Calculated properties

gaseous TiF4(OH2), name: aquatetrafluorotitanium | ωB97M-V//ωB97X-D3(BJ) | Ti 3d character of the excess-electron orbital in the fragmented anion 73 % | F 2p character of the excess-electron orbital in the fragmented anion 14 % | contribution from outside the free atoms' occupied shells to the added electron's orbital in the fragmented anion 10 % | √⟨r²⟩ for the orbital holding the added electron in the fragmented anion 1.1 Å
gaseous TiF4(NCMe), name: (acetonitrile)tetrafluorotitanium | ωB97M-V//ωB97X-D3(BJ) | Ti 3d character of the excess-electron orbital in the fragmented anion 73 % | F 2p character of the excess-electron orbital in the fragmented anion 14 % | contribution from outside the free atoms' occupied shells to the added electron's orbital in the fragmented anion 10 % | √⟨r²⟩ for the orbital holding the added electron in the fragmented anion 1.1 Å